At the HSE03 level, a two-dimensional crystal of BiSbSe2Te shows a calculated smallest valence-to-conduction band gap at the same k-point of 1.508 eV.
According to DFT-r2SCAN, Mg2Mn3O8 (Pmn21) has a largest local magnetic moment (spin contribution) of 2.900 Bohr magnetons.
At the DFT-PBE level, ordered BaHfSe1.5Te1.5 (P-6m2) shows a density of states within about 0.2 eV of the Fermi energy of 0.260 states/eV per atom.
At the DFT-PBE level, HfRuSe4 (P4/mmm) shows a heat of formation of -0.47 eV/atom.
According to DFT-r2SCAN, KScZr2O6 (Pmm2) (remark: doubtful) has a m_h* (harmonic average over directions) of 1.945 m_e.
According to PBE+D3(BJ), ScNbSe4 (P-6m2) has a heat of formation of -0.92 eV/atom.
According to DFT-PBEsol, NbW2Mo3 (C2/m) (+1.6% biaxial strain in the (010) plane) has a density of states within about 0.2 eV of the Fermi energy of 0.469 states/eV per atom, an E_strain of 10.45 meV/atom and a mean in-plane stress σ_∥ (positive = tensile) of 6.788 GPa.
At the DFT-r2SCAN level, Sc2Ni2N3I3 (P-6m2) shows a density of states within about 0.2 eV of the Fermi energy of 0.285 states/eV per atom, an electron spin polarization in an energy window around E_F of -0.28 % and a largest local magnetic moment (spin contribution) of 1.467 Bohr magnetons.